Al₄GaNPAs₃ (space group Cm, No. 8) was studied in PBEsol (remark: without LO-TO splitting), where its highest optical phonon frequency at Γ equals 685 cm^-1. Within PBEsol, FeRuRhGe (space group F4̄3m, No. 216) (remark: without LO-TO splitting) is found to have a highest optical phonon frequency at Γ of 226 cm^-1. Within r2SCAN, Ti₂Ni₃ (space group C2/m, No. 12) (remark: without LO-TO splitting) is found to have a highest optical phonon frequency at Γ of 305 cm^-1. SrZn₂Ga (space group R3̄m, No. 166) was studied in PBEsol (remark: without LO-TO splitting), where its highest optical phonon frequency at Γ equals 200 cm^-1. Within r2SCAN, MoPt₂ (space group Immm, No. 71) (-3% uniaxial strain along [010], other dimensions held) (remark: without LO-TO splitting) is found to have a highest optical phonon frequency at Γ of 200 cm^-1. Within r2SCAN, Ta2O5 (space group Cmmm) (at 9 GPa) (remark: without LO-TO splitting) is found to have a highest optical phonon frequency at Γ of 920 cm^-1. Hf₂V₃Cr (space group R3̄m, No. 166) was studied in MACE-MPA-0 (machine-learned potential) (remark: doubtful: it relaxed to a cell whose proportions differ from the given one's by over 8%; without LO-TO splitting), where its highest optical phonon frequency at Γ equals 214 cm^-1. ordered KMg₀.₅Cd₀.₅As (space group P4̄m2, No. 115) was studied in r2SCAN (remark: without LO-TO splitting), where its highest optical phonon frequency at Γ equals 261 cm^-1. ThTlInF6 (space group P-6) (+1.5% biaxial strain in the (0001) plane) was studied in PET-OMat-S (machine-learned potential) (remark: without LO-TO splitting), where its highest optical phonon frequency at Γ equals 417 cm^-1. Within PET-MAD-S 1.6 (machine-learned potential), MgHfF₆ (space group R3̄, No. 148) (on the lattice of MgTiF6) (remark: without LO-TO splitting) is found to have a highest optical phonon frequency at Γ of 644 cm^-1. Within r2SCAN, Mg₃V₂O₈ (space group Cmce, No. 64) (remark: without LO-TO splitting) is found to have a highest optical phonon frequency at Γ of 925 cm^-1. Within vdW-DF3-opt2, L12 NbAl₃ (remark: without LO-TO splitting) is found to have a highest optical phonon frequency at Γ of 339 cm^-1. CdZn₆O₇ (space group R3m, No. 160) was studied in PBEsol (remark: without LO-TO splitting), where its highest optical phonon frequency at Γ equals 570 cm^-1. CdZn3S4 (space group Pmm2) was studied in r2SCAN (remark: without LO-TO splitting), where its highest optical phonon frequency at Γ equals 334 cm^-1. Ba₄Mg₂PdAuSn₄ (space group Imm2, No. 44) was studied in PBEsol (remark: without LO-TO splitting), where its highest optical phonon frequency at Γ equals 269 cm^-1. EuMnSbF (space group Pmmn, No. 59) was studied in r2SCAN (remark: without LO-TO splitting), where its highest optical phonon frequency at Γ equals 256 cm^-1.